WCrGe2Si2 [Amm2], biaxially strained by +1% in the (001) plane by PBE → first-shell W bond distance (max.) 2.721 Å, out-of-plane strain ε⊥ for the (001) orientation -0.430 %
TaNb2P3 [C2/m] by PET-OMat-S (machine-learned potential) → wavenumber of the lowest-lying optical phonon at the Brillouin zone centre (negative if imaginary) 73.09 cm-1
WO3 [Pm-3m] by PBE → theoretical Eg 0.63 eV [experiment: WO3 (monoclinic): band gap = 2.6 eV (approximate value)]
CuInSSe [I212121], -4.5% biaxial strain in the (001) plane, other dimensions held by LDA → nearest-neighbor distance averaged over all atoms 2.270 Å, shortest Se–neighbor distance in the first coordination shell 2.317 Å, first-shell Se bond distance (max.) 2.507 Å